r2SCAN+rVV10 gives the reaction GeCl4(g) → GeCl3* + Cl* (dissociative adsorption) at neighbouring atoms of two dimers in one row (bare Ge and bare Ge) on otherwise H-covered Si(001) with a (2×1) reconstruction (2.36 nm² surface cell) a transition-state interatomic distance of the Ge–Ge bond made in the reaction of 2.99 Å, a d(Cl–Ge) at the TS (bond formed) of 3.53 Å, a R(Ge-Cl) in the transition-state geometry, bond broken of 2.16 Å and a lower bound on the imaginary frequency of the transition state of 97 cm-1.